Simulation summary

Within DFT (PBEsol), a kink in the step along [-111] on the (211) surface of W in Im-3m (unreconstructed, from the vicinal (15 7 10) surface with kinks 8.2 Å apart and terraces 11.7 Å wide, for the W atom with 11 neighbours within 3.28 Å) is found to have a displacement u⊥ from the bulk lattice site (normal to the vicinal plane, positive outwards) of -0.03 angstrom, an average relative bond-length change Δd/d_bulk of -1.0 % and a centre of the occupied d band (εd − EF) of -2.62 eV.
A vanadium-on-Al substitution in AlN (spin magnetic moments of 2 and 3 μB in charge states 0 and -1, respectively) was studied in DD-r2SCAN (remark: such values missed their lab check), where its Eem^vert (e⁻ capture, initial q = 0) equals 0.73 eV, its vertical absorption energy for exciting an electron from the defect at charge -1 to the conduction band equals 2.43 eV, its vertical emission energy for radiative hole capture at charge state -1 equals 4.22 eV and its vertical photoionisation energy for hole release from charge state 0 equals 5.92 eV.
a cluster of 6 Al atoms on α-cristobalite SiO2(101) terminated by 2.4 OSi(CH3)3 and 2.4 OH groups per square nanometer (minimum-energy configuration found, non-reacted with the surface) was studied in HSE06+D3(BJ)//r2SCAN+rVV10 (remark: the same calculation in r2SCAN+rVV10 missed its lab check; may include a change of the surface itself; an atom lies within the surface; includes the cost of raising sunken adatoms to the surface; rests on an intact structure that is metastable against reacting with the surface), where its energy gain per atom on clustering of isolated adatoms (positive if clustering is favourable) equals 1.14 eV.
Ba on Hf's site next to Nb on Hf's site in monoclinic HfO2 in P21/c (charge -1) was studied in DFT (r2SCAN), where its average partial charge from Bader analysis of 2 oxygen atoms 3.3 Å away from the defect center equals -1.33 e, its Bader charge on a single O atom at 3.4 Å from the defect centre equals -1.32 e, its Bader charge on a single Hf atom at 3.7 Å from the defect centre equals 2.61 e, its Bader charge on a single O atom at 3.7 Å from the defect centre equals -1.32 e, its average partial charge from Bader analysis of 2 oxygen atoms 3.8 Å away from the defect center equals -1.32 e and its Bader charge on a single O atom at 4.1 Å from the defect centre equals -1.35 e.
Within r2SCAN+rVV10, one Cr atom on free-standing single-layer 1H-MoS2 with 2 S vacancies at nearest separation across the two faces, at +4% (tensile) biaxial strain (remark: this method missed its lab check) is found to have a −ΔE_ads at the most stable site, relative to the free atom of 3.07 eV, an energy at the penetration transition state, referenced to the free atom of -1.25 eV, a relative energy of the deepest site (zero: Cr atom in its bulk) of 0.68 eV, an energy relative to bulk Cr at the transition state for passing through of 2.50 eV, a most favourable site energy, adatom on the perfect sheet taken as zero of -1.21 eV and a transition-state energy for passing through the sheet, relative to an adatom on the pristine sheet of 0.61 eV.
C2H6 on hydroxylated wurtzite-phase ZnO(0001) carrying 5.6 μ-OH groups per nm² (molecularly adsorbed at 0.92 per nm²) was studied in HSE06-D3//r2SCAN+rVV10 (remark: not checked against measurements; the slab has an unscreened polarization field), where its E_slab+ads − E_slab − E_ads,free equals -0.33 eV.
Within DFT (r2SCAN), Co substituting for W at the tetragonal WSi2(110)/Ti-terminated TiN(111) coincidence interface (Γ = 1/0.71 atoms/nm², 4:9 interface supercell, twisted by 0.2°, TiN lattice strained 1.2% and 0.4%) (remark: not checked against measurements; an idealized interface, with no sites tried inside the TiN) is found to have a solute segregation energy to the energetically preferred site from a substitutional site in bulk WSi2 (negative if bound) of -2.04 eV.
Within DFT (r2SCAN), an O vacancy with added 2 F near the interface of SiO2 on Si0.75Ge0.25(001) strained to Si (0.4 Å into the a-SiO2 from interface 1) (remark: one site in one model; not checked against measurements) is found to have a binding energy (positive if bound) relative to 2 separate atoms of interstitial F 5.3 Å into the amorphous SiO2 (Fermi level at the VBM of Si0.75Ge0.25) of 3.89 eV, a binding energy (positive if bound) relative to 2 separate atoms of interstitial F 5.3 Å into the amorphous SiO2 (Fermi level at mid-gap of Si0.75Ge0.25) of 3.32 eV and a binding energy (positive if bound) relative to 2 separate atoms of interstitial F 5.3 Å into the amorphous SiO2 (Fermi level at the CBM of Si0.75Ge0.25) of 2.75 eV.
Within r2SCAN on r2SCAN+rVV10 geometries, an F atom (in F5W; bonded to W; F-W 1.84 Å; one of 2 alike) of the adsorbed product of the step O-H* + WF6 → O-WF5* + HF on hydroxyl-terminated bixbyite In2O3(111) with 3.4 bridging OH groups per square nanometer (0.56 nm⁻² coverage) (remark: the product may have lower forms) is found to have a Bader effective charge of fluorine in the ground state of -0.59 e.
Within DFT (r2SCAN), an O atom (bonded to 2 In and 2 Ga; 3.27 Å from the defect) at interstitial H (charge +1; as a hydroxyl; nearest metals Ga at 2.3 Å, Ga at 2.5 Å, In at 2.5 Å, Ga at 2.6 Å and Ga at 3.0 Å) in amorphous indium gallium oxide with an atomic In:Ga ratio of 1:5 (remark: such values missed their lab check; a learned potential made the glass) is found to have a ¹⁷O quadrupole coupling C_Q (eQV_zz/h) of 3.87 MHz and a ηQ of 0.30.
Within HSE06 on r2SCAN geometries, the recoil ejection of GaCl from the surface of reconstructed amorphous InGaZnO4 with OH, then OH replaced by Cl at 5.2 per nm² (kick along the outward normal to the group GaCl as a whole with ligands that it shared with its neighbours, which has 3 Ga-O and 1 Cl-In bonds to the surface and whose Ga lies 3.27 Å below the highest atom, 1.16 nm² cell at 0 K) (remark: not checked against measurements; a learned potential made the glass) is found to have an unrelaxed removal energy of neutral GaCl (all atoms fixed) of 8.62 eV.
A gain peak (mostly the O-H stretch of hydrogen-bonded OH bonded to two Zr; the lower in wavenumber of 2 such) in the infrared difference spectrum (after less before, reacting groups only, field normal to the surface, 20 cm-1 line width) of the step O-H* + MoO2Cl2 → O-MoO2Cl* + HCl on hydroxylated monoclinic ZrO2(001), with 7.5 bridging OH per nm² (1.1 nm² cell) was studied in r2SCAN+rVV10 (remark: not checked against measurements; the product may have lower forms), where its increase in infrared intensity per cell (equivalent single line of the same height) equals 2.1 km/mol.
Within hybrid DFT (HSE06), a Ge vacancy near the SiO2/Si0.5Ge0.5(001) interface (Si0.5Ge0.5 strained to Si) (9.0 angstroms inside the Si0.5Ge0.5 from interface 2, at a site with 2 Ge and 2 Si bonds) (remark: one site in one model) is found to have a net spin polarization N↑ − N↓ in charge state -2 of 0.00 Bohr magnetons and a shortest distance between neighbouring atoms across the vacancy, Si-Ge, charge state -2 of 2.63 angstrom.
Hf-site Ga near the a-HfO2/a-In3GaZn2O8 interface (distance to interface 2 = 1.2 Å, in a-HfO2, O coordination number 6) was studied in DFT (r2SCAN) (remark: one site in one model; a metastable level in HSE06; involves a charge at which the stack's own anions bond to each other; the same calculation in HSE06 missed its lab check), where its E(+1/0) − EV, with EV of amorphous In3GaZn2O8 equals 0.96 eV.
Within r2SCAN on r2SCAN+rVV10 geometries, 2H-MoSe2 (P63/mmc) with a substitutional Cl_Se density of 3.2×10²⁰ cm⁻³ (1% of the Se sublattice) (layered bulk, q = 0 dopants in a periodic supercell, cell fixed at the host r2SCAN+rVV10 lattice, dopant site 3m, spin-orbit coupling not included) (remark: not checked against measurements; another form is close in energy, and other methods may prefer it) is found to have an energy of the conduction valley at 0.25 of the way from K to H relative to the band edge in the undoped host of 0.179 eV, a change on doping in the energy of the conduction valley at 0.25 of the way from K to H relative to the band edge of 0.043 eV, a depth of the valence valley at K below the valence band edge in the undoped host of 0.323 eV and a shift on doping of the K hole-valley depth below the valence band maximum of -0.005 eV.
antipolar orthorhombic HfO2 (space group 61, Pbca) with La occupying 6.25% of cation sites and compensating vacancies on 1.56% of O sites, dopant layers filling adjacent cation planes in turn along the polar phase's b axis (Hf30La2O63 periodic cell, no epitaxial constraint, relaxed lattice) was studied in HSE06 on r2SCAN+rVV10 geometries (remark: not checked against measurements), where its relative energy with respect to the ferroelectric Pca2_1 phase equals -12.1 meV per formula unit.